Relaxed structures from a DFT study of these cases:
- tetrakis(dimethylamido)molybdenum adsorbed on a full inhibitor layer of bis(dimethylamino)dimethylsilane (bound by SiMe2(NMe2)2 + H* → SiC4H12N* + C2H7N; 2.1 per nm²) on amorphous SiO2 with 4.1 OH per nm²
- the reaction O-H* + Mo(NMe2)4 → O-Mo(NMe2)3* + HNMe2 (Mo(NMe2)4 = tetrakis(dimethylamido)molybdenum) at a full inhibitor layer of bis(dimethylamino)dimethylsilane (bound by SiMe2(NMe2)2 + H* → SiC4H12N* + C2H7N; 2.1 per nm²) on amorphous SiO2 with 4.1 OH per nm²
- the reaction O-[C4H12NSi]* + Mo(NMe2)4 → O-Mo(NMe2)3* + [C4H12NSi]NMe2 (Mo(NMe2)4 = tetrakis(dimethylamido)molybdenum) at a full inhibitor layer of bis(dimethylamino)dimethylsilane (bound by SiMe2(NMe2)2 + H* → SiC4H12N* + C2H7N; 2.1 per nm²) on amorphous SiO2 with 4.1 OH per nm²
- tetrakis(dimethylamido)molybdenum adsorbed on a full inhibitor layer of bis(dimethylamino)dimethylsilane (bound by SiMe2(NMe2)2 + H* → SiC4H12N* + C2H7N; 2.1 per nm²), less one molecule per cell, on amorphous SiO2 with 4.1 OH per nm²
- the reaction O-H* + Mo(NMe2)4 → O-Mo(NMe2)3* + HNMe2 (Mo(NMe2)4 = tetrakis(dimethylamido)molybdenum) at a full inhibitor layer of bis(dimethylamino)dimethylsilane (bound by SiMe2(NMe2)2 + H* → SiC4H12N* + C2H7N; 2.1 per nm²), less one molecule per cell, on amorphous SiO2 with 4.1 OH per nm²
- the reaction O-[C4H12NSi]* + Mo(NMe2)4 → O-Mo(NMe2)3* + [C4H12NSi]NMe2 (Mo(NMe2)4 = tetrakis(dimethylamido)molybdenum) at a full inhibitor layer of bis(dimethylamino)dimethylsilane (bound by SiMe2(NMe2)2 + H* → SiC4H12N* + C2H7N; 2.1 per nm²), less one molecule per cell, on amorphous SiO2 with 4.1 OH per nm²

They can include metastable forms and reference structures, such as a clean host or a free molecule. Learned potentials proposed many of the starting structures, and made any amorphous part.

A slab (C18H62MoN6O60Si32), relaxed in r2SCAN+rVV10 with the first 34 atoms held:
179
Lattice="12.0481 0 0 -0.1842 12.0409 0 0 0 30" pbc="T T F"
H 6.495 8.504 6
H 1.397 2.37 6.221
H 5.891 4.253 6.189
H 11.44 11.547 6.236
O 0.269 11.591 6.618
O 0.771 2.226 6.933
O 8.161 3.645 7.092
H 10.633 4.226 7.212
Si 6.606 3.958 7.436
Si 6.571 8.685 7.449
Si 0.771 0.764 7.654
O 7.192 10.182 7.744
H 2.94 4.14 7.884
Si 9.444 3.98 8.027
O 5.941 2.668 8.148
O 7.549 7.546 8.092
O 5.076 8.57 8.086
O 2.237 0.405 8.21
O 6.488 5.182 8.481
O 9.145 0.083 8.704
O 11.695 0.874 8.784
O 9.067 5.368 8.81
O 3.884 10.753 8.875
O 9.703 2.679 8.951
Si 7.654 6.183 8.968
Si 7.948 10.878 9.001
Si 3.326 0.06 9.346
Si 10.2 1.178 9.301
Si 4.285 9.267 9.312
O 8.806 9.659 9.647
O 2.968 8.441 9.835
O 6.863 11.426 10.101
O 5.329 9.28 10.562
O 2.308 11.819 10.685
Si 3.011 4.295 9.337
O 3.004 5.89 9.483
O 4.477 1.162 9.664
Si 5.372 2.515 9.675
O 4.383 3.743 9.992
O 1.798 3.596 10.163
O 7.308 6.466 10.513
Si 2.843 7.026 10.591
O 6.544 2.632 10.819
O 10.328 1.077 10.906
Si 9.194 9.475 11.213
O 1.404 6.79 11.31
O 10.676 10.02 11.454
O 11.737 3.228 11.588
O 4.132 7.035 11.593
Si 1.307 3.307 11.684
O 9.015 7.966 11.737
Si 7.089 11.487 11.703
O 9.064 3.138 11.901
Si 4.971 8.406 11.914
Si 10.48 2.292 11.968
Si 7.667 7.084 11.955
Si 2.004 0.293 12.134
O 7.944 0.853 12.061
Si 7.586 2.421 12.056
O 8.156 10.347 12.105
O 1.988 1.925 12.224
O 0.305 11.844 12.329
O 6.42 7.987 12.499
O 1.693 4.57 12.657
O 5.83 11.324 12.699
Si 1.153 6.109 12.772
O 3.966 9.287 12.814
Si 11.427 10.605 12.758
O 7.96 5.934 13.024
O 0.301 9.37 13.243
O 2.729 11.622 13.269
O 11.693 6.098 13.385
O 10.768 1.756 13.458
O 7.074 2.774 13.554
H 9.301 3.882 13.693
O 1.916 7.165 13.757
O 10.339 11.19 13.825
Si 3.36 10.28 13.937
H 7.827 10.148 14.17
H 4.586 7.092 14.311
Si 1.133 8.498 14.325
Si 5.931 11.311 14.353
Si 10.261 0.628 14.508
Si 8.511 5.712 14.54
O 9.263 4.274 14.575
O 8.718 0.985 14.799
O 7.148 10.352 14.824
O 6.175 0.763 14.918
Si 7.354 1.881 14.927
H 4.925 4.298 14.894
Si 11.236 6.539 14.912
O 9.651 6.841 14.884
O 2.293 9.477 14.858
O 4.548 10.715 14.926
H 5.698 8.299 15.018
C 5.001 7.491 15.239
O 0.016 7.9 15.333
O 7.334 5.829 15.594
H 4.166 7.914 15.799
O 11.083 0.651 15.889
C 4.812 4.606 15.94
H 1.659 0.81 15.958
O 11.603 5.435 16.007
H 3.753 4.801 16.107
Si 5.832 6.14 16.184
O 7.283 2.696 16.294
H 10.644 9.286 16.346
H 1.719 3.207 16.421
H 2.413 6.385 16.365
H 9.195 10.277 16.36
H 2.744 11.684 16.371
H 5.116 3.774 16.569
C 1.985 0.084 16.704
H 0.07 2.761 16.861
C 10.12 10.064 16.898
N 0.797 11.091 16.882
Si 11.198 11.57 17.077
C 0.945 3.332 17.182
Si 0.482 5.113 17.325
C 1.945 6.271 17.344
H 7.088 10.562 17.321
H 2.174 9.592 17.383
H 2.195 0.625 17.64
H 1.628 7.263 17.676
H 8.251 11.836 17.673
N 6.136 6.681 17.795
C 1.269 10.058 17.787
H 4.687 10.987 17.824
H 10.429 6.931 17.872
H 0.512 9.28 17.905
H 9.838 9.662 17.875
H 3.868 1.973 17.977
H 8.056 5.837 17.956
H 2.71 5.917 18.041
H 4.302 7.696 17.996
Mo 6.929 2.089 18.138
H 1.324 2.892 18.104
C 7.367 11.324 18.057
H 8.004 7.587 18.222
N 6.478 0.238 18.271
H 9.491 3.327 18.329
C 7.458 6.643 18.381
H 5.724 8.665 18.411
H 3.476 3.614 18.482
C 5.291 7.654 18.452
C 11.13 0.346 18.729
N 11.57 5.391 18.738
C 5.07 11.596 18.654
H 11.784 1.212 18.844
C 4.018 2.705 18.769
C 10.862 6.654 18.835
H 1.518 10.451 18.788
H 10.102 0.672 18.903
N 5.428 3.003 18.931
H 4.488 0.264 18.95
H 7.645 10.815 18.993
H 11.51 7.481 19.173
C 9.311 3.158 19.394
H 5.102 5.056 19.351
H 7.393 6.485 19.466
H 5.154 7.401 19.513
H 5.26 10.916 19.497
H 11.2 11.67 19.517
N 8.219 2.226 19.587
H 10.04 6.571 19.555
H 3.56 2.33 19.7
H 10.241 2.783 19.839
C 5.583 4.173 19.787
H 0.611 4.053 19.943
H 9.102 4.135 19.858
H 6.638 4.402 19.938
C 0.095 5.012 20.018
H 0.813 5.757 20.4
H 5.129 3.982 20.77
H 11.353 4.905 20.77
C 8.006 1.889 20.98
H 7.174 1.189 21.073
H 8.905 1.424 21.408
H 7.777 2.779 21.585

A slab (C12H45N3O60Si32), relaxed in r2SCAN+rVV10 with the first 34 atoms held:
152
Lattice="12.0481 0 0 -0.1842 12.0409 0 0 0 27.5" pbc="T T F"
H 6.495 8.504 6
H 1.397 2.37 6.221
H 5.891 4.253 6.189
H 11.44 11.547 6.235
O 0.269 11.591 6.618
O 0.771 2.226 6.933
O 8.161 3.645 7.092
H 10.633 4.226 7.212
Si 6.606 3.958 7.436
Si 6.571 8.685 7.449
Si 0.771 0.764 7.654
O 7.192 10.182 7.743
H 2.94 4.14 7.884
Si 9.444 3.98 8.027
O 5.941 2.668 8.148
O 7.549 7.546 8.092
O 5.076 8.57 8.086
O 2.237 0.405 8.21
O 6.488 5.182 8.481
O 9.145 0.083 8.704
O 11.695 0.874 8.784
O 9.067 5.368 8.81
O 3.884 10.753 8.875
O 9.703 2.679 8.951
Si 7.654 6.183 8.968
Si 7.948 10.878 9
Si 3.326 0.06 9.347
Si 10.2 1.178 9.301
Si 4.285 9.267 9.312
O 8.806 9.659 9.647
O 2.968 8.441 9.835
O 6.863 11.426 10.101
O 5.329 9.28 10.562
O 2.308 11.819 10.685
Si 3.021 4.299 9.334
O 3.029 5.894 9.471
O 4.477 1.161 9.663
Si 5.371 2.512 9.667
O 4.389 3.742 9.993
O 1.809 3.61 10.165
O 7.317 6.459 10.523
Si 2.852 7.025 10.581
O 6.561 2.63 10.784
O 10.338 1.069 10.901
Si 9.192 9.477 11.215
O 1.409 6.797 11.282
O 10.676 10.02 11.45
O 11.744 3.229 11.556
O 4.133 7.042 11.591
Si 1.311 3.318 11.682
O 9.013 7.969 11.741
Si 7.092 11.487 11.707
Si 10.495 2.294 11.947
O 9.079 3.144 11.865
Si 4.971 8.408 11.923
O 7.971 0.851 12.025
Si 7.608 2.415 12.005
Si 7.67 7.085 11.966
Si 2.006 0.301 12.133
O 8.151 10.343 12.106
O 1.996 1.935 12.221
O 0.302 11.862 12.312
O 6.409 7.967 12.518
O 1.662 4.589 12.655
Si 1.134 6.135 12.744
Si 11.432 10.619 12.745
O 5.846 11.361 12.728
O 3.994 9.267 12.877
O 7.973 5.957 13.059
O 0.323 9.399 13.234
O 11.652 6.196 13.29
O 2.723 11.613 13.265
O 10.779 1.772 13.436
O 7.076 2.762 13.492
H 9.334 3.858 13.617
H 4.949 5.546 13.632
O 1.906 7.176 13.745
O 10.347 11.203 13.814
Si 3.36 10.29 13.967
Si 1.128 8.506 14.32
H 7.907 10.273 14.305
Si 5.935 11.334 14.389
Si 10.289 0.647 14.497
H 4.94 3.996 14.467
O 9.305 4.221 14.512
Si 8.548 5.658 14.549
C 4.732 5.061 14.587
O 8.732 0.981 14.766
H 3.662 5.182 14.772
Si 7.383 1.888 14.866
Si 11.281 6.528 14.871
O 2.272 9.498 14.887
O 7.135 10.368 14.873
O 4.541 10.752 14.945
O 6.2 0.791 14.964
O 9.68 6.755 14.975
H 5.867 8.16 15.141
O -0.012 7.928 15.314
O 7.366 5.607 15.631
O 11.866 5.352 15.775
O 11.127 0.701 15.854
Si 5.726 5.838 15.946
C 5.483 7.669 16.036
H 7.509 3.73 16.133
H 4.42 7.91 16.128
O 7.303 2.787 16.188
H 10.485 9.682 16.232
H 1.624 3.157 16.437
H 4.176 3.534 16.664
H 8.987 10.491 16.681
H 1.142 10.916 16.84
H 5.999 8.124 16.884
C 10.017 10.306 16.996
H 0.078 2.62 17.075
H 2.563 6.069 17.067
C 0.915 3.295 17.257
Si 0.343 5.053 17.325
Si 10.982 11.871 17.287
N 5.369 5.081 17.434
H 9.998 3.706 17.488
C 4.636 3.843 17.601
C 0.726 11.542 17.633
H 1.498 0.421 17.661
H 9.102 5.226 17.653
C 1.721 6.228 17.747
H 1.419 7.273 17.663
H 8.514 0.38 17.835
H 5.29 3.029 17.935
H 9.976 9.723 17.919
C 9.836 4.567 18.141
H 1.403 2.999 18.188
H 3.837 3.969 18.343
N 11.081 5.262 18.412
H 6.565 6.44 18.504
N 10.459 0.716 18.565
H 8.724 1.929 18.639
H 0.868 11.014 18.579
C 9.02 0.874 18.665
C 5.992 5.525 18.664
H 2.096 6.061 18.76
H 10.199 7.159 18.773
H 9.381 4.204 19.071
H 6.679 4.765 19.06
C 10.883 6.433 19.24
H 5.24 5.729 19.438
H 11.829 6.937 19.434
H 8.64 0.439 19.599
H 0.195 1.164 19.571
C 11.176 1.373 19.636
H 11.048 2.464 19.61
H 10.448 6.15 20.206
H 10.822 1.019 20.614

A slab (C20H69MoN7O60Si32), relaxed in r2SCAN+rVV10 with the first 34 atoms held:
189
Lattice="12.0481 0 0 -0.1842 12.0409 0 0 0 30" pbc="T T F"
H 6.495 8.504 6
H 1.397 2.37 6.221
H 5.891 4.253 6.189
H 11.44 11.547 6.236
O 0.269 11.591 6.618
O 0.771 2.226 6.933
O 8.161 3.645 7.092
H 10.633 4.226 7.212
Si 6.606 3.958 7.436
Si 6.571 8.685 7.449
Si 0.771 0.764 7.654
O 7.192 10.182 7.744
H 2.94 4.14 7.884
Si 9.444 3.98 8.027
O 5.941 2.668 8.148
O 7.549 7.546 8.092
O 5.076 8.57 8.086
O 2.237 0.405 8.21
O 6.488 5.182 8.481
O 9.145 0.083 8.704
O 11.695 0.874 8.784
O 9.067 5.368 8.81
O 3.884 10.753 8.875
O 9.703 2.679 8.951
Si 7.654 6.183 8.968
Si 7.948 10.878 9.001
Si 3.326 0.06 9.346
Si 10.2 1.178 9.301
Si 4.285 9.267 9.312
O 8.806 9.659 9.647
O 2.968 8.441 9.835
O 6.863 11.426 10.101
O 5.329 9.28 10.562
O 2.308 11.819 10.685
Si 2.997 4.299 9.339
O 2.987 5.895 9.486
O 4.478 1.164 9.666
Si 5.366 2.523 9.666
O 4.37 3.743 9.991
O 1.783 3.612 10.172
O 7.337 6.462 10.527
Si 2.834 7.029 10.596
O 6.574 2.679 10.761
O 10.352 1.087 10.908
Si 9.184 9.507 11.224
O 1.402 6.794 11.335
O 10.65 10.086 11.479
O 4.126 7.035 11.595
O 11.769 3.2 11.66
Si 1.335 3.31 11.706
Si 7.081 11.519 11.692
O 9.016 7.997 11.756
O 9.105 3.148 11.92
Si 4.974 8.399 11.912
O 7.97 0.881 11.962
Si 10.505 2.261 12.019
Si 7.617 2.444 11.984
Si 7.682 7.093 11.969
Si 2.022 0.316 12.13
O 8.133 10.37 12.11
O 2.062 1.945 12.219
O 0.305 11.924 12.323
O 6.41 7.961 12.512
O 1.729 4.578 12.673
O 5.806 11.427 12.677
Si 1.17 6.106 12.799
O 3.988 9.28 12.834
Si 11.448 10.668 12.76
O 7.998 5.965 13.064
O 0.407 9.445 13.125
O 2.738 11.626 13.261
O 11.719 6.072 13.443
O 10.749 1.733 13.519
O 7.031 2.766 13.457
H 9.348 3.843 13.772
O 1.917 7.184 13.779
Si 3.374 10.294 13.938
O 10.429 11.193 13.917
H 7.893 10.335 14.131
H 5.208 4.546 14.166
Si 1.141 8.554 14.256
Si 5.913 11.348 14.329
Si 10.222 0.624 14.621
O 8.618 0.9 14.609
O 9.242 4.253 14.641
Si 8.535 5.721 14.577
H 4.742 7.564 14.662
O 7.125 10.359 14.714
Si 7.328 1.85 14.8
O 6.112 0.797 14.939
H 1.183 1.082 14.891
O 2.297 9.502 14.856
O 4.56 10.718 14.922
Si 11.296 6.607 14.95
O 9.695 6.798 14.966
H 3.762 4.925 15.095
C 4.809 4.626 15.182
O -0.06 8.067 15.219
H 2.415 2.105 15.605
H 4.845 3.629 15.623
H 5.971 8.359 15.639
O 7.376 5.794 15.668
C 5.179 7.609 15.661
C 1.449 1.634 15.796
H 0.682 2.399 15.918
H -0.057 10.789 15.978
O 10.766 0.718 16.095
O 7.31 2.74 16.14
H 7.938 3.472 16.122
O 11.853 5.655 16.123
Si 5.772 5.913 16.117
H 8.533 9.07 16.172
H 4.391 7.961 16.332
H 1.247 9.98 16.833
H 10.126 9.275 16.902
H 6.735 10.23 16.944
C 0.529 10.788 16.895
H 2.05 3.893 17.052
H 2.913 5.433 17.11
C 9.054 9.386 17.083
Si 1.523 0.403 17.195
H 5.036 1.094 17.199
H 1.903 7.932 17.19
H 3.652 2.177 17.376
N 8.716 10.758 17.432
N 3.191 0.128 17.545
H 4.494 10.691 17.547
H 6.944 11.903 17.48
H 10.246 2.833 17.563
C 2.131 4.837 17.586
Si 0.581 5.851 17.576
H 9.771 5.945 17.627
C 7.283 10.878 17.63
C 4.093 1.248 17.738
H -0.137 10.494 17.724
H 5.547 3.631 17.79
N 5.643 5.728 17.815
C 1.151 7.589 17.904
H 0.334 8.307 17.919
H 8.765 8.686 17.883
H 2.885 10.111 17.976
Mo 10.109 11.987 18.006
C 3.573 10.949 18.08
H 0.285 2.979 18.193
H 8.652 3.336 18.165
H 5.883 7.787 18.184
C 9.548 2.751 18.396
C 5.688 4.451 18.493
N 0.633 0.951 18.649
N 9.188 1.36 18.634
H 2.484 4.632 18.598
C 10.126 5.986 18.658
C 5.923 6.833 18.712
H 7.009 10.572 18.652
H 4.337 1.393 18.804
N 11.46 5.418 18.776
H 7.108 1.656 18.86
H 1.621 7.595 18.894
C 0.656 2.363 19.005
H 6.653 4.291 18.998
H 10.081 7.033 18.997
H 10.748 9.276 19.138
H 3.82 11.05 19.149
H 6.919 6.746 19.172
H 1.667 2.698 19.277
H 10.006 3.202 19.284
H 4.905 4.389 19.261
H 9.421 5.417 19.275
C 7.973 1.307 19.439
H 5.187 6.865 19.526
H 1.007 11.173 19.608
C 1.193 0.207 19.792
H 7.787 0.295 19.787
N 10.333 11.213 19.836
H 0.011 2.532 19.873
H 2.227 0.52 19.987
C 10.604 9.816 20.074
H 0.859 5.003 20.247
C 11.897 5.406 20.16
H 8.07 1.969 20.31
H 11.889 6.41 20.615
H 9.771 9.329 20.607
H 0.603 0.399 20.686
H 11.505 9.669 20.694
H 11.235 4.771 20.762
H 10.241 0.924 20.967
C 10.117 11.885 21.1
H 9.184 11.544 21.577
H 10.923 11.673 21.82

A slab (C14H51MoN5O60Si31), relaxed in r2SCAN+rVV10 with the first 34 atoms held:
162
Lattice="12.0481 0 0 -0.1842 12.0409 0 0 0 30" pbc="T T F"
H 6.495 8.504 6
H 1.397 2.37 6.221
H 5.891 4.253 6.189
H 11.44 11.547 6.235
O 0.269 11.591 6.618
O 0.771 2.226 6.933
O 8.161 3.645 7.092
H 10.633 4.226 7.212
Si 6.606 3.958 7.436
Si 6.571 8.685 7.449
Si 0.771 0.764 7.654
O 7.192 10.182 7.744
H 2.94 4.14 7.884
Si 9.444 3.98 8.027
O 5.941 2.668 8.148
O 7.549 7.546 8.092
O 5.076 8.57 8.086
O 2.237 0.405 8.21
O 6.488 5.182 8.481
O 9.145 0.083 8.704
O 11.695 0.874 8.784
O 9.067 5.368 8.81
O 3.884 10.753 8.875
O 9.703 2.679 8.951
Si 7.654 6.183 8.968
Si 7.948 10.878 9.001
Si 3.326 0.06 9.346
Si 10.2 1.178 9.301
Si 4.285 9.267 9.312
O 8.806 9.659 9.647
O 2.968 8.441 9.835
O 6.863 11.426 10.101
O 5.329 9.28 10.562
O 2.308 11.819 10.685
Si 3.018 4.299 9.335
O 3.019 5.894 9.473
O 4.476 1.163 9.663
Si 5.37 2.514 9.669
O 4.388 3.745 9.992
O 1.807 3.609 10.165
O 7.315 6.461 10.521
Si 2.847 7.026 10.582
O 6.554 2.635 10.795
O 10.334 1.064 10.899
Si 9.188 9.481 11.218
O 1.407 6.8 11.292
O 10.668 10.027 11.464
O 11.741 3.223 11.556
O 4.13 7.041 11.59
Si 1.307 3.315 11.682
O 9.009 7.97 11.743
Si 7.089 11.488 11.705
Si 10.493 2.286 11.948
O 9.08 3.143 11.862
Si 4.969 8.407 11.921
O 7.968 0.852 12.023
Si 7.61 2.415 12.009
Si 7.666 7.086 11.965
Si 2.004 0.302 12.132
O 8.146 10.346 12.107
O 1.998 1.936 12.221
O 0.302 11.864 12.311
O 6.404 7.963 12.52
O 1.656 4.586 12.657
O 5.837 11.371 12.721
Si 1.129 6.132 12.751
Si 11.438 10.618 12.755
O 3.991 9.265 12.873
O 7.96 5.95 13.053
O 0.345 9.394 13.206
O 11.646 6.187 13.301
O 2.724 11.615 13.264
O 10.771 1.762 13.433
O 7.097 2.752 13.509
H 9.359 3.858 13.611
H 4.992 5.668 13.578
O 1.897 7.167 13.76
O 10.383 11.192 13.856
Si 3.356 10.288 13.961
H 4.98 4.067 14.306
Si 1.123 8.509 14.315
H 7.964 10.375 14.407
Si 5.931 11.326 14.377
Si 10.324 0.647 14.53
O 9.331 4.232 14.502
C 4.759 5.12 14.493
Si 8.546 5.652 14.537
H 3.684 5.22 14.66
O 8.742 0.928 14.761
O 7.108 10.324 14.848
Si 7.414 1.859 14.868
Si 11.26 6.545 14.871
O 2.273 9.494 14.883
O 4.539 10.745 14.943
O 6.213 0.777 14.968
O 9.657 6.77 14.962
O -0.034 7.947 15.301
H 5.928 8.174 15.296
O 7.371 5.572 15.629
O 11.827 5.378 15.808
O 11.149 0.779 15.879
Si 5.726 5.799 15.921
H 7.502 3.707 16.129
C 5.51 7.624 16.141
O 7.38 2.749 16.202
H 4.451 7.883 16.224
H 4.107 3.487 16.437
H 2.618 5.929 16.818
H 8.479 9.102 16.81
H 1.423 3.115 16.937
H 6.013 7.997 17.037
H 7.368 11.281 17.064
N 5.332 4.935 17.341
H 1.791 9.711 17.319
H 11.789 2.874 17.388
C 4.564 3.708 17.401
H 9.661 4.821 17.388
Si 0.326 5.275 17.369
H 10.13 8.891 17.414
H 1.743 7.317 17.473
H 0.097 9.229 17.541
C 0.635 3.463 17.61
C 1.899 6.242 17.58
C 9.183 9.395 17.6
N 9.365 10.831 17.606
H 5.192 2.852 17.676
H 2.45 12.005 17.688
Mo 10.851 12.031 17.672
H 8.443 0.594 17.757
C 8.109 11.549 17.821
C 0.9 9.84 17.947
N 0.504 11.233 18.002
H 3.758 3.796 18.143
H 9.092 6.35 18.069
C 9.77 5.503 18.236
C 1.811 0.033 18.41
N 11.145 5.947 18.362
H 1.501 1.074 18.483
H 2.373 6.06 18.548
H 6.531 6.184 18.532
H 0.941 3.251 18.637
C 5.964 5.254 18.604
H 8.772 9.041 18.559
H 9.886 2.53 18.655
H 7.698 11.327 18.815
H 6.658 4.461 18.919
H 1.152 9.472 18.953
H 9.429 4.973 19.137
N 10.839 0.833 19.422
H 5.217 5.377 19.4
H 2.012 11.758 19.389
C 10.158 2.092 19.618
C 11.377 6.732 19.554
H 0.366 7.064 19.601
H 10.741 7.626 19.566
H 10.794 2.817 20.149
H 9.237 1.969 20.208
H 11.159 6.161 20.47
H 11.451 11.256 20.495
C 11.119 0.158 20.677
H 10.015 11.983 21.239
H 11.756 0.781 21.322

A slab (C16H58MoN6O60Si31), relaxed in r2SCAN+rVV10 with the first 34 atoms held:
172
Lattice="12.0481 0 0 -0.1842 12.0409 0 0 0 30" pbc="T T F"
H 6.495 8.504 6
H 1.397 2.37 6.221
H 5.891 4.253 6.189
H 11.44 11.547 6.236
O 0.269 11.591 6.618
O 0.771 2.226 6.933
O 8.161 3.645 7.092
H 10.633 4.226 7.212
Si 6.606 3.958 7.436
Si 6.571 8.685 7.449
Si 0.771 0.764 7.654
O 7.192 10.182 7.744
H 2.94 4.14 7.884
Si 9.444 3.98 8.027
O 5.941 2.668 8.148
O 7.549 7.546 8.092
O 5.076 8.57 8.086
O 2.237 0.405 8.21
O 6.488 5.182 8.481
O 9.145 0.083 8.704
O 11.695 0.874 8.784
O 9.067 5.368 8.81
O 3.884 10.753 8.875
O 9.703 2.679 8.951
Si 7.654 6.183 8.968
Si 7.948 10.878 9.001
Si 3.326 0.06 9.346
Si 10.2 1.178 9.301
Si 4.285 9.267 9.312
O 8.806 9.659 9.647
O 2.968 8.441 9.835
O 6.863 11.426 10.101
O 5.329 9.28 10.562
O 2.308 11.819 10.685
Si 3.023 4.295 9.33
O 3.022 5.89 9.469
O 4.473 1.162 9.661
Si 5.367 2.511 9.663
O 4.392 3.745 9.992
O 1.814 3.585 10.145
O 7.316 6.456 10.522
Si 2.852 7.023 10.576
O 6.558 2.617 10.772
O 10.342 1.079 10.899
Si 9.187 9.486 11.224
O 1.403 6.79 11.273
O 11.739 3.261 11.531
O 10.652 10.045 11.531
O 4.13 7.036 11.588
Si 1.31 3.307 11.661
O 9.014 7.97 11.73
Si 7.087 11.49 11.709
O 9.06 3.162 11.833
Si 10.484 2.328 11.917
Si 4.972 8.401 11.919
O 7.971 0.854 12.037
Si 7.599 2.417 11.996
Si 7.67 7.091 11.96
Si 2.004 0.281 12.142
O 8.138 10.342 12.109
O 1.963 1.917 12.217
O 0.319 11.81 12.374
O 6.411 7.97 12.511
O 1.705 4.575 12.627
Si 1.169 6.118 12.737
O 5.844 11.361 12.732
Si 11.397 10.622 12.847
O 3.998 9.266 12.867
O 7.977 5.971 13.06
O 11.711 6.113 13.345
O 2.75 11.614 13.265
O 10.759 1.823 13.405
O 0.205 9.356 13.378
O 7.054 2.78 13.472
H 9.303 3.865 13.58
O 1.935 7.18 13.717
O 10.347 11.274 13.92
Si 3.371 10.28 13.964
Si 1.136 8.467 14.366
H 7.976 10.38 14.425
Si 5.943 11.329 14.39
Si 10.303 0.751 14.538
O 9.289 4.217 14.48
Si 8.583 5.677 14.532
O 8.743 1.088 14.826
Si 7.35 1.934 14.864
Si 11.314 6.449 14.914
O 9.728 6.767 14.937
O 2.282 9.483 14.872
O 7.131 10.351 14.886
O 6.212 0.788 14.953
O 4.555 10.732 14.951
H 4.683 6.57 15.051
H 5.584 8.087 15.089
H 1.457 2.766 15.164
H 2.494 4.18 15.373
O 0.104 7.771 15.412
O 7.444 5.646 15.658
C 5.151 7.302 15.714
O 11.215 0.875 15.843
C 1.882 3.448 15.906
O 11.677 5.211 15.856
H 7.275 3.83 16.047
O 7.169 2.871 16.153
H 11.285 1.752 16.333
H 4.374 7.763 16.326
H 2.551 2.87 16.546
Si 6.518 6.562 16.725
H 7.953 8.545 16.698
Si 0.526 4.277 16.857
H 4.029 5.251 17.007
H 9.708 4.068 17.06
H 0.537 11.241 17.116
H 4.714 0.822 17.178
H 2.25 10.773 17.172
H 4.877 3.731 17.352
H 0.984 9.55 17.402
N 11.493 3.029 17.456
C 7.66 7.823 17.464
C 1.27 10.592 17.615
C 4.681 4.747 17.72
C 10.138 3.438 17.836
H 1.732 6.19 17.843
H 9.5 2.555 17.938
N 5.902 5.504 17.913
H 8.574 7.374 17.859
H 3.227 1.064 18.115
H 6.255 11.294 18.106
C 4.303 0.89 18.194
H 1.031 1.835 18.192
C 1.122 5.373 18.235
H 7.172 8.375 18.27
C 0.04 2.178 18.495
H 4.59 8.809 18.52
H 11.47 1.289 18.641
H 4.765 1.765 18.674
H 7.034 3.907 18.731
H 4.136 4.664 18.669
H 10.123 3.981 18.792
H 0.273 5.822 18.758
H 3.566 7.401 18.883
N 4.364 11.713 18.948
H 1.723 4.833 18.97
C 6.742 4.943 18.955
N 1.317 10.853 19.046
H 7.65 5.535 19.079
C 5.789 11.462 19.089
H 11.281 11.143 19.246
C 4.212 8.175 19.324
H 0.125 2.698 19.459
H 11.815 9.488 19.549
H 6.498 0.27 19.555
C 0.047 10.545 19.681
H 5.957 10.574 19.702
H 5.066 7.65 19.778
H 6.211 4.94 19.915
Mo 3.002 10.833 20.01
N 3.509 8.984 20.303
H 0.096 10.759 20.751
H 1.559 1.044 20.995
H 2.244 7.405 20.954
C 2.937 8.16 21.355
N 2.802 11.736 21.717
C 2.196 0.904 21.871
H 3.724 7.621 21.903
H 2.825 1.799 21.991
H 2.394 8.784 22.068
H 4.295 10.638 22.691
H 1.547 0.842 22.757
C 3.691 11.533 22.848
H 4.553 0.346 23
H 3.121 11.401 23.779
